crystal	space group	method	mean Bader atomic volume of cerium [Å3]	mean Bader atomic volume of erbium [Å3]	mean Bader atomic volume of sulfur [Å3]
CeEr₃S₆	P2₁/m, No. 11	r2SCAN	19.8	14.8	28.0